{"formula": "MgCo5Ga4", "sg": "P4/mmm, #123", "xc": "HSE06", "near-Fermi-level density of states (DOS, window half-width ≈ 0.2 eV) [states/eV per atom]": 0.182}
{"formula": "InGa2AlSe4", "sg": "P3m1, #156", "case": "Hg substitutional on Al (HgAl) (next to 1 In and 3 Se), 1 in every 6 substituted", "xc": "rVV10", "remark": "doubtful", "net μ_spin per cell [Bohr magnetons]": 0.088, "max. atomic spin moment ms [Bohr magnetons]": 0.007}
{"formula": "Y4Al3GaO12", "sg": "P-1, #2", "xc": "MACE-MPA-0+D3(BJ) (machine-learned potential)", "Voigt–Reuss–Hill shear modulus [GPa]": 108.2, "isotropic Young's modulus in the Voigt–Reuss–Hill (VRH) scheme [GPa]": 273.5, "highest Γ-point phonon frequency of the simulation cell [cm⁻¹]": 713.8, "E_mix (ref. YGaO3 and YAlO3, both Pnma) [meV/atom]": 5.828, "ν_VRH": 0.264, "longitudinal wave speed cL in a polycrystal [km s⁻¹]": 7.821}
{"formula": "Mg2SeTe", "sg": "R3m, #160", "case": "(11-20)-oriented surface, slab thickness = 19.7 Å", "xc": "LDA", "electron affinity (EA) [eV]": 3.94}
{"formula": "RuNiCu8Al2", "sg": "P3m1, #156", "case": "neutral Al vacancy (VAl) (next to 8 Cu), supercell of 36 atoms", "xc": "optPBE-vdW", "near-Fermi-level density of states (DOS, window half-width ≈ 0.4 eV) [states/eV per atom]": 0.597}
{"formula": "MoGaO3", "sg": "C2/c, #15", "xc": "PET-OMat-S (machine-learned potential)", "remark": "not the ground state", "cell volume per atom [Å^3/atom]": 13.6}
{"formula": "In2S3 (diindium trisulfide)", "sg": "R-3c, #167", "case": "Cr substitutional on In (CrIn), 1 in every 12 substituted", "xc": "DD-PBE0", "theoretical largest energy gap near the Fermi level [eV]": 1.378, "theoretical HOMO-LUMO energy gap ΔEHL [eV]": 1.378, "net μ_spin per cell [Bohr magnetons]": 3, "max. atomic spin moment ms [Bohr magnetons]": 2.955, "experiment": "undoped In2S3 (β, I41/amd): band gap = 2.0 eV (direct)"}
{"formula": "Au3GaAl2", "sg": "P21/m", "xc": "r²SCAN+D3(BJ)-ATM", "near-Fermi-level density of states (DOS, window half-width ≈ 0.4 eV) [states/eV per atom]": 0.253}
{"formula": "Y2Rh3Si", "sg": "P63/mmc", "case": "(10-10) surface, 9.5 Å film", "xc": "r2SCAN", "work function [eV]": 3.20}
{"formula": "Ta10Ge7", "sg": "P-31m, #162", "case": "(10-10)-oriented surface, slab thickness = 13.4 Å", "xc": "PBEsol", "work function [eV]": 4.72}
{"formula": "CaIn2TiO6", "sg": "R3, #146", "case": "neutral Ca vacancy (VCa), 40-atom supercell, elemental reference states", "xc": "r²SCAN+D3(BJ)-ATM", "remark": "doubtful: it includes the strain energy of another functional's geometry", "defect formation enthalpy ΔHf [eV]": 9.78}
{"formula": "KLuO2", "sg": "P63/mmc, #194", "case": "(11-20)-oriented surface, slab thickness = 6.7 Å", "xc": "r2SCAN", "electron affinity (EA) [eV]": 0.90}